orthorhombic platinic oxide (PtO2) (space group Pnma), temperature: 300 | DFT (r2SCAN) | proportion of heat-carrying phonon scattering due to four-phonon interactions in an r2SCAN BTE calculation at 300 K: 3 % | mean free path above which phonons carry half of the heat at 300 K (Boltzmann transport, r²SCAN): 278.6 nm
monoclinic niobium(IV) oxide (NbO2) (space group P21/c), temperature: 300 | DFT (r2SCAN) | proportion of heat-carrying phonon scattering due to four-phonon interactions in an r2SCAN BTE calculation at 300 K: 3 % | mean free path above which phonons carry half of the heat at 300 K (Boltzmann transport, r²SCAN): 26.7 nm
tetragonal BaZnAsF (space group P4/nmm), temperature: 300 | r²SCAN+rVV10 | proportion of heat-carrying phonon scattering due to four-phonon interactions in an r2SCAN BTE calculation at 300 K: 7 % | mean free path above which phonons carry half of the heat at 300 K (Boltzmann transport, r²SCAN): 24.7 nm
tetragonal strontium molybdate(VI) (SrMoO4) (space group I41/amd), temperature: 300 | DFT (r2SCAN) | proportion of heat-carrying phonon scattering due to four-phonon interactions in an r2SCAN BTE calculation at 300 K: 16 % | mean free path above which phonons carry half of the heat at 300 K (Boltzmann transport, r²SCAN): 16.8 nm
monoclinic Rb3CuTiS4 (space group C2), temperature: 300 | DFT (r2SCAN) | proportion of heat-carrying phonon scattering due to four-phonon interactions in an r2SCAN BTE calculation at 300 K: 25 % | mean free path above which phonons carry half of the heat at 300 K (Boltzmann transport, r²SCAN): 4.5 nm
orthorhombic Be2TiO4 (space group P21212), temperature: 300 | DFT (r2SCAN) | proportion of heat-carrying phonon scattering due to four-phonon interactions in an r2SCAN BTE calculation at 300 K: 4 % | mean free path above which phonons carry half of the heat at 300 K (Boltzmann transport, r²SCAN): 41.5 nm
tetragonal CuGaGe2P4 (space group I-4), temperature: 300 | DFT (r2SCAN) | proportion of heat-carrying phonon scattering due to four-phonon interactions in an r2SCAN BTE calculation at 300 K: 10 % | mean free path above which phonons carry half of the heat at 300 K (Boltzmann transport, r²SCAN): 393.5 nm
monoclinic Na2Zn2O3 (space group P21/c) | DFT (r2SCAN) | proportion of heat-carrying phonon scattering due to four-phonon interactions in an r2SCAN BTE calculation at 300 K: 25 %
K2PtSe2 (space group Immm), temperature: 300 | DFT (r2SCAN) | proportion of heat-carrying phonon scattering due to four-phonon interactions in an r2SCAN BTE calculation at 300 K: 13 % | mean free path above which phonons carry half of the heat at 300 K (Boltzmann transport, r²SCAN): 20.0 nm
orthorhombic LiRhF4 (space group Cmmm), temperature: 300 | DFT (r2SCAN) | proportion of heat-carrying phonon scattering due to four-phonon interactions in an r2SCAN BTE calculation at 300 K: 19 % | mean free path above which phonons carry half of the heat at 300 K (Boltzmann transport, r²SCAN): 17.7 nm
half-Heusler ZrCoAs, temperature: 300 | DFT (r2SCAN) | proportion of heat-carrying phonon scattering due to four-phonon interactions in an r2SCAN BTE calculation at 300 K: 8 % | mean free path above which phonons carry half of the heat at 300 K (Boltzmann transport, r²SCAN): 39.8 nm
hexagonal CsCdSb (space group P63/mmc), temperature: 300 | DFT (r2SCAN) | proportion of heat-carrying phonon scattering due to four-phonon interactions in an r2SCAN BTE calculation at 300 K: 23 % | mean free path above which phonons carry half of the heat at 300 K (Boltzmann transport, r²SCAN): 12.0 nm
trigonal ZrBrCl (space group P-3m1), temperature: 300 | r²SCAN+rVV10 | proportion of heat-carrying phonon scattering due to four-phonon interactions in an r2SCAN BTE calculation at 300 K: 4 % | mean free path above which phonons carry half of the heat at 300 K (Boltzmann transport, r²SCAN): 64.1 nm
trigonal CaZr2I4Cl2 (space group P-3m1), temperature: 300 | r²SCAN+rVV10 | proportion of heat-carrying phonon scattering due to four-phonon interactions in an r2SCAN BTE calculation at 300 K: 8 % | mean free path above which phonons carry half of the heat at 300 K (Boltzmann transport, r²SCAN): 43.4 nm
monoclinic GeTaN3 (space group Cc), temperature: 300, grain: 50 | DFT (r2SCAN) | proportion of heat-carrying phonon scattering due to four-phonon interactions in an r2SCAN BTE calculation at 300 K: 7 % | mean free path above which phonons carry half of the heat at 300 K (Boltzmann transport, r²SCAN): 16.4 nm | ratio of polycrystalline to single-crystal lattice thermal conductivity for 50 nm grains at 300 K in r2SCAN: 65 %
LiBaSb (space group P63/mmc) | r²SCAN+rVV10 | proportion of heat-carrying phonon scattering due to four-phonon interactions in an r2SCAN BTE calculation at 300 K: 24 % | max. principal κ_L (300 K, BTE, r2SCAN): 3.88 W/(m·K)
hexagonal Hf2N2Se (space group P63/mmc), temperature: 300 | r²SCAN+rVV10 | proportion of heat-carrying phonon scattering due to four-phonon interactions in an r2SCAN BTE calculation at 300 K: 5 % | mean free path above which phonons carry half of the heat at 300 K (Boltzmann transport, r²SCAN): 41.7 nm
LiTcN2 (space group P63/mmc), temperature: 300 | DFT (r2SCAN) | proportion of heat-carrying phonon scattering due to four-phonon interactions in an r2SCAN BTE calculation at 300 K: 9 % | mean free path above which phonons carry half of the heat at 300 K (Boltzmann transport, r²SCAN): 65.1 nm
half-Heusler TiNiSi, temperature: 300 | DFT (r2SCAN) | proportion of heat-carrying phonon scattering due to four-phonon interactions in an r2SCAN BTE calculation at 300 K: 3 % | mean free path above which phonons carry half of the heat at 300 K (Boltzmann transport, r²SCAN): 54.3 nm
3R-copper aluminum dioxide, temperature: 300 | DFT (r2SCAN) | proportion of heat-carrying phonon scattering due to four-phonon interactions in an r2SCAN BTE calculation at 300 K: 11 % | mean free path above which phonons carry half of the heat at 300 K (Boltzmann transport, r²SCAN): 77.1 nm
orthorhombic zirconium(IV) oxide (ZrO2) (space group Pbcn), temperature: 300 | DFT (r2SCAN) | proportion of heat-carrying phonon scattering due to four-phonon interactions in an r2SCAN BTE calculation at 300 K: 4 % | mean free path above which phonons carry half of the heat at 300 K (Boltzmann transport, r²SCAN): 13.8 nm
Cs3CuTiS4 (space group P2/c), temperature: 300 | DFT (r2SCAN) | proportion of heat-carrying phonon scattering due to four-phonon interactions in an r2SCAN BTE calculation at 300 K: 18 % | mean free path above which phonons carry half of the heat at 300 K (Boltzmann transport, r²SCAN): 3.5 nm
monoclinic Rb2ThO3 (space group C2/m), temperature: 300 | DFT (r2SCAN) | proportion of heat-carrying phonon scattering due to four-phonon interactions in an r2SCAN BTE calculation at 300 K: 21 % | mean free path above which phonons carry half of the heat at 300 K (Boltzmann transport, r²SCAN): 3.8 nm
tetragonal Na5PrW4O16 (space group I41/a), temperature: 300 | DFT (r2SCAN) | proportion of heat-carrying phonon scattering due to four-phonon interactions in an r2SCAN BTE calculation at 300 K: 21 % | mean free path above which phonons carry half of the heat at 300 K (Boltzmann transport, r²SCAN): 5.1 nm